| Crystal | Space group | Case | Theory | Remark | Result |
|---|---|---|---|---|---|
| dissociation of adsorbed WO2Br2 into adsorbed WOBr2 and O on W(110) | - | - | RPBE//rev-vdW-DF2 | the barrier may be far too high, as the path may not begin at the reactant's lowest pose; no saddle, as the path falls straight to the products; further bonds break past the saddle | apparent barrier along the proposed path, referenced to the gas-phase reactant -2.31 eV |
| Hf0.5Zr0.5O2 (polar orthorhombic Pca2₁) doped with Sc on 6.25% of the cation sublattice and charge-balanced by vacancies on 1.56% of O sites | - | (001) layer biaxially strained by +2%, one Hf15Zr15Sc2O63 quasirandom cell, no configurational averaging | r2SCAN+rVV10 | - | effective coordination number of oxygen 3.4; mean O bond length 2.147 Å |
| Ni(acac)2 adsorbed on α-cristobalite SiO2(101) with 4.9 single silanols per nm² | - | adsorbed as the whole molecule, 0.61 per square nanometre | r2SCAN+rVV10 | - | min. d(H···O), H-bond with surface O-H as the donor 1.75 Å; largest C-O bond length change upon adsorption 0.017 Å; largest Ni-O bond length change upon adsorption 0.010 Å |
| SiCl2F adsorbed on Si-terminated C49-TiSi2(021) (axes a < c < b) | - | - | RPBE//rev-vdW-DF2 | the same calculation in rev-vdW-DF2 missed its lab check | formation energy referenced to gas-phase HF, SiH4, HCl and H2 -2.65 eV |
| gaseous Co(C2Me2)(CO)(NO)⁺ | - | doublet, cation of: (2-butyne)(carbonyl)(nitrosyl)cobalt | ωB97X-D3(BJ) | - | zero-point energy EZP 2.725 eV |
| gas-phase ion-pair formation e⁻ + InCl2(dmae) → InCl2⁻ + dmae⁺ (rearranged) + e⁻ | - | dmae: 2-dimethylaminoethoxo | ωB97M-V//ωB97X-D3(BJ) | not checked against measurements | 0 K thermochemical threshold energy 5.56 eV |
| NiSi2 | Fm-3m, #225 | randomly placed Ge atoms on Si sites, c = 2.9/100 per lattice site, or 4% relative to Si sites only | DFT (PBEsol) | - | typical Ge–Ge NN distance 3.62 Å; typical dNN(Ge→Ni) 2.39 Å; typical dNN(Ge→Si) 2.71 Å; typical Ni–Ni NN distance 3.78 Å; typical dNN(Ni→Si) 2.33 Å; typical Si–Si NN distance 2.68 Å |
| decomposition of chemisorbed or physisorbed CH2CHCHC to surface-bound CHCHCHC and H on Al/Rh-terminated RhAl(110) | - | - | optB88-vdW//rev-vdW-DF2 | the same calculation in rev-vdW-DF2 missed its lab check | forward activation barrier from the adsorbed reactant 0.74 eV |